First-principles data

| compound | space group | system | functional | remark | result |
|---|---|---|---|---|---|
| La2FeRhO6 | R-3 | - | LDA | - | largest single-site spin moment (m_max) 0.039 μB |
| β-NaN₃ | - | - | HSE06 | - | calculated bandgap 5.3 eV |
| Co₃Mn₂Ge | #164 | - | LDA | - | mean density of states in a window of roughly ±0.2 eV centred on EF 0.372 states/eV per atom; spin polarization near the Fermi level 98.16 %; largest single-site spin moment (m_max) 2.782 μB |
| Ni₂TiPdGe₂ | #187 | - | PET-OMat-S (machine-learned potential) | - | formation energy -0.2 eV atom⁻¹ |
| ordered Mn₈Sn₀.₅Ge₀.₅ | #12 | - | r2SCAN | - | atomic volume 11 Å³ per atom |
| ordered Sc₀.₄In₀.₄Al₀.₂N | #160 | under 20 GPa | PBEsol | - | unit cell dimension a 3.092 Å; lattice parameter c 37.37 Å; density 6.707 g/cm3; nearest-neighbor distance averaged over all atoms 2.150 Å; average distance from the Al site to its 6 nearest neighbors 2.080 Å |
| C₆H₁₀N₄O | #2 | under 1 GPa | DD-RSH-CAM | - | calculated bandgap 7.2 eV |
| ordered CdSn₀.₅Ge₀.₅P₂ | #42 | - | HSE06 | doubtful: it includes the strain energy of another functional's geometry | total energy with respect to the I4̄-ordered phase 47.31 meV/atom |
| HfAg₃NaTe₄ | #215 | uniaxially strained by +2.4% along [001], zero transverse strain | PBEsol0 | - | calculated bandgap 2.9 eV |
| CaSnI4 | C2/m | - | rev-vdW-DF2 | - | average electron effective mass 0.40 m0 |
| BiCl₃ | #59 | - | LDA | - | photon energy at which the absorption coefficient reaches 10 μm⁻¹ 3.584 eV; reflectivity at 589 nm 17.59 %; refractive index at 589 nm 2.445; extinction coefficient κ (λ = 589 nm) 0.000; refractive index at 193 nm 1.174; extinction coefficient κ (λ = 193 nm) 1.390 |
| In₃CuNd | #107 | - | LDA+U | - | atomic volume 22 Å³ per atom |